Computed values

an excess Ru atom in non-crystalline Sc2O3 (charge -1, Fermi level at mid-gap, mean over cells' lowest sites) was studied in r2SCAN (remark: not checked against measurements; a learned potential made the glass), where its heat of solution relative to bulk Ru equals 4.66 eV and its incorporation energy relative to an isolated Ru atom equals -1.62 eV.

Within RPBE on r2SCAN geometries, the La_Si defect in Ni3Si (Pm-3m, cubic) (rich limits set by the pure elements or spontaneous vacancies, ignoring other compounds) (remark: not checked against measurements) is found to have a La impurity formation energy in the Ni-rich limit, referenced to bulk La of 1.29 eV and a La impurity formation energy in the Si-rich limit, referenced to bulk La of 2.99 eV.

an excess Ni atom in non-crystalline Nb2O5 (charge +1, Fermi level at mid-gap, mean over cells' lowest sites) was studied in DD-PBE0 on r2SCAN geometries (remark: not checked against measurements; a learned potential made the glass; charge or spin leaves the guest in some cells; the glass settled further in some cells), where its incorporation energy relative to an isolated Ni atom equals -4.31 eV.

The Be_V defect in V2AlC (P6_3/mmc, hexagonal) was studied in optB86b-vdW on r2SCAN geometries (remark: not checked against measurements), where its heat of solution of beryllium (references: bulk Be and bulk V) equals 1.98 eV.

The Ir_Ta defect in TaC (Fm-3m, cubic) (rich limits set by the pure elements or spontaneous vacancies, ignoring other compounds) was studied in optB86b-vdW on r2SCAN geometries (remark: not checked against measurements), where its Ir impurity formation energy in the Ta-rich limit, referenced to bulk Ir equals 3.55 eV and its Ir impurity formation energy in the C-rich limit, referenced to bulk Ir equals 2.95 eV.

The In_N defect in TaN (P-6m2, hexagonal) was studied in PBEsol on r2SCAN geometries (remark: not checked against measurements; may not be converged with the cell's size), where its defect formation energy of dissolved In, chemical potentials set by bulk In and N2 equals 13.44 eV.

The Ag_Mo defect in MoP (P-6m2, hexagonal) (rich limits set by the pure elements or spontaneous vacancies, ignoring other compounds) was studied in optB86b-vdW on r2SCAN geometries (remark: not checked against measurements), where its Ag impurity formation energy in the Mo-rich limit, referenced to bulk Ag equals 3.21 eV and its Ag impurity formation energy in the P-rich limit, referenced to bulk Ag equals 1.84 eV.

Within DD-PBE0 on r2SCAN geometries, an excess Ir atom in non-crystalline CaMgSi2O6 (charge 0, mean over cells' lowest sites) (remark: not checked against measurements; a learned potential made the glass) is found to have an incorporation energy relative to an isolated Ir atom of -2.37 eV.

The Ir_i defect in NbSi2 (P6_222, hexagonal) was studied in optB86b-vdW on r2SCAN geometries (remark: not checked against measurements), where its heat of solution of Ir from bulk iridium equals 2.20 eV.

Sc on Ni's site in Ni2Al3 (P-3m1) was studied in r2SCAN (remark: not checked against measurements; may not be converged with the cell's size), where its heat of solution of scandium (references: bulk Sc and bulk Ni) equals 3.46 eV.

Within r2SCAN, an extra Y atom in organosilicate low-k glass (SiCOH) with one methyl group bonded to each Si (charge +1, Fermi level at mid-gap, mean over cells' lowest sites) (remark: not checked against measurements; the glass is a bond-switching model) is found to have a heat of solution relative to bulk Y of -0.70 eV and an incorporation energy relative to an isolated Y atom of -4.81 eV.

The Br_i defect in OsAl (Pm-3m, cubic) (most stable site, Br next to 2 Al and 4 Os, Br taken from Br2 gas) was studied in r2SCAN (remark: not checked against measurements; the small cell strains the interstitial, raising its energy), where its E_sol (no ZPE) equals 8.31 eV and its zero-point-corrected energy of solution ΔE_sol equals 8.35 eV.